DFT (r2SCAN) predicts that In3Al2Sb5 (space group R3m) has a volume per atom of 32.8 Å³ per atom.
DFT (r2SCAN) gives a neutral Y monovacancy in Mg3Y3CuGe2 (space group P-62m) (27-atom cell, chemical potentials of the pure elements) an energy of formation of 3.08 eV.
HSEsol+SOC predicts that the (100) surface of delta-TaNO (7.8 Å thick) has an electron affinity of 4.13 eV.
DFT (r2SCAN) predicts that the (11-20) surface of Pb2SnS2Se (space group P-3m1) (8.4 Å thick) has an ionization potential (IP) of 4.57 eV.
DFT (r2SCAN) gives InAl5As3Sb3 (space group P3m1) a lattice parameter along the a axis of 4.246 Å and a unit-cell edge length c of 20.81 Å.
HISS gives the (110) surface of Ti2TaBi (space group P4/mmm) (9.8 Å thick) a mean density of states in a window of roughly ±0.2 eV centred on EF of 0.428 states/eV per atom.
optB88-vdW predicts that neutral Mo on the W site (site 3 of 3) in NbW6Mo (space group P4/mmm) (32-atom cell, chemical potentials of the pure elements) (remark: doubtful: it includes the strain energy of another functional's geometry) has an energy of formation of -0.04 eV.
WC gives the (110) surface of TiVZn4 (space group P4/mmm) (7.7 Å thick) (remark: doubtful) a net magnetic moment μ of 0.19 μB per atom.
TASK gives YLuSb2O8 (space group C2) a hole eff. mass (directional harmonic avg.) of 3.421 m_0.
v2-sregTM gives the (11-20) surface of HfTa2NbC4 (space group R3m) (7.9 Å thick) a computed band-gap energy of 0.00 eV.
hybrid DFT (HSE06) gives MgZn3Se2Te2 (space group Pmm2) a volume per atom of 26.9 Å³ per atom.
r2SCAN+rVV10 predicts that a neutral Se monovacancy in Mo3VS6Se2 (space group P-6m2) (36-atom host supercell) has a net spin magnetization integrated over the cell of 4.988 Bohr magnetons and a maximum spin magnetic moment on a single atom of 1.698 Bohr magnetons.
HSE12s gives the (110) surface of Hf4CN3 (space group P4/mmm) (6.8 Å thick) a computed band-gap energy of 0.00 eV.
DFT (r2SCAN) predicts that a neutral Pb vacancy (site 3 of 4) in Pb4Sn3S7 (space group Imm2) (28-atom cell) has a mean outward displacement of first-shell atoms from the defect site of 0.062 Å and a maximum change in position of a host atom of 0.363 Å.
DFT (PBEsol) predicts that a neutral In monovacancy (site 2 of 2) in Sc3In2Al3N8 (space group P2/m) (32-atom cell, chemical potentials of the pure elements) has an energy of formation of 4.47 eV.
PBE0 predicts that MgLaZnIn (space group F-43m) has a volume per atom of 24.6 Å³ per atom.
DFT (PBEsol) predicts that Ga2AlP3 (space group C2) has a computed band-gap energy of 1.48 eV.
r2SCAN+D3(BJ) gives hexagonal Sb2Te (space group P-3m1) a lattice parameter along the a axis of 4.307 Å and a unit-cell edge length c of 17.77 Å. Experimentally, it has a = 4.25, c = 17.58 Å.
DFT (r2SCAN) predicts that neutral interstitial Li in ordered InP0.875As0.125 (space group Pmmm) (32-atom cell, chemical potentials of the pure elements) has an energy of formation of -0.70 eV.
hybrid DFT (HSE06) gives Zr2Rh25 (space group Immm) (two solute atoms near each other) (remark: doubtful: it includes the strain energy of another functional's geometry) an energy of the pair relative to the two isolated defects of 0.449 eV.
r2SCAN+rVV10 gives a neutral S vacancy (next to 1 Hg and 3 Zn) in Mg2HgZnS4 (space group P3m1) (32-atom cell) a computed largest gap near EF of 1.540 eV and a computed electronic gap between occupied and empty levels of 1.540 eV.
HSE12 predicts that Cd substituting for Lu in LiLuC2O6 (space group R-3) (1 in 4) has a computed largest gap near EF of 6.390 eV, a computed electronic gap between occupied and empty levels of 0.000 eV, a net spin magnetization integrated over the cell of 1 Bohr magnetons and a maximum spin magnetic moment on a single atom of 0.092 Bohr magnetons.
PET-OMAD-S (machine-learned potential) predicts that the (010) surface of RuSnSe (space group P2_1/c) (9.4 Å thick) has a surface formation energy of 0.95 J/m^2.
B3LYP predicts that LiGdS2 (space group R-3m) has a computed band-gap energy of 2.83 eV.